compound & case & method & remark & segregation energy to the 3rd atomic layer from the 9th, under a dimer row (negative = energetically favored) [eV] \\
\hline
clean silicon (001) 2×1 surface under an equibiaxial in-plane strain of +1.5% & neutral Sn atom on Si's site, A = 2.44 nm² per surface cell & rev-vdW-DF2//r2SCAN+rVV10 & r2SCAN+rVV10 missed its lab check; includes a rearrangement of the surface & -0.12 \\
clean Si(001)-(2×1) with its surface layer replaced by Sb & neutral P atom on Si's site, A = 2.36 nm² per surface cell & HSE06-D3(BJ)//r2SCAN+rVV10 & r2SCAN+rVV10 missed its lab check; includes a rearrangement of the surface; its electronic state is in doubt & -0.13 \\